First-principles data

Q: What does r²SCAN give for RuAu3Zn6 [P21/m]?
A: The field gradient Vzz (Ru) is -1.76 ×10²¹ V/m², the field gradient's asymmetry (Ru) is 0.37, the quadrupole coupling size (Ru) is 19.6 MHz and the highest NQR line (Ru) is 5.73 MHz.

Task: estimate the r²SCAN result for Y₂PdCu [#11].
Answer: field gradient Vzz (Pd) -8.49 ×10²¹ V/m², field gradient's asymmetry (Pd) 0.15, quadrupole coupling size (Pd) 135 MHz, highest NQR line (Pd) 40.5 MHz, field gradient Vzz (Cu) -4.04 ×10²¹ V/m² and field gradient's asymmetry (Cu) 0.34

Task: estimate the r²SCAN+U+rVV10 result for FeHfCl₆ [#15].
Answer: field gradient Vzz (Fe) 20.0 ×10²¹ V/m², field gradient's asymmetry (Fe) 0.08, field gradient Vzz (Hf) 1.95 ×10²¹ V/m², field gradient's asymmetry (Hf) 0.06, quadrupole coupling size (Hf) 159 MHz and highest NQR line (Hf) 34.1 MHz

Task: estimate the r²SCAN result for CaPt₂In₇ [#139].
Answer: field gradient Vzz (Ca) 0.67 ×10²¹ V/m², field gradient's asymmetry (Ca) 0.00, quadrupole coupling size (Ca) 0.661 MHz and highest NQR line (Ca) 0.142 MHz

Task: estimate the r²SCAN result for ScZr₂Ni [#63].
Answer: field gradient Vzz (Sc) 1.58 ×10²¹ V/m², field gradient's asymmetry (Sc) 0.21, quadrupole coupling size (Sc) 8.43 MHz, highest NQR line (Sc) 1.80 MHz, field gradient Vzz (Zr) 4.87 ×10²¹ V/m² and field gradient's asymmetry (Zr) 0.75

Q: What does r²SCAN give for CaPd₅Sn [#123]?
A: The field gradient Vzz (Ca) is -0.38 ×10²¹ V/m², the field gradient's asymmetry (Ca) is 0.00, the quadrupole coupling size (Ca) is 0.378 MHz, the highest NQR line (Ca) is 0.081 MHz, the field gradient Vzz (Sn) is -5.38 ×10²¹ V/m² and the field gradient's asymmetry (Sn) is 0.00.

Q: What does r²SCAN+rVV10 give for C₁₄H₁₆Cl₂GaNP₂S₂ [#2]?
A: The field gradient Vzz (N) is 5.88 ×10²¹ V/m², the field gradient's asymmetry (N) is 0.68, the quadrupole coupling size (N) is 2.91 MHz, the highest NQR line (N) is 2.67 MHz, the field gradient Vzz (Ga) is 2.30 ×10²¹ V/m² and the field gradient's asymmetry (Ga) is 0.97.

Task: estimate the r²SCAN+rVV10 result for CoRuS₂ [#115].
Answer: field gradient Vzz (Co) -0.49 ×10²¹ V/m², field gradient's asymmetry (Co) 0.00, quadrupole coupling size (Co) 5.01 MHz, highest NQR line (Co) 1.07 MHz, field gradient Vzz (Ru) 0.78 ×10²¹ V/m² and field gradient's asymmetry (Ru) 0.00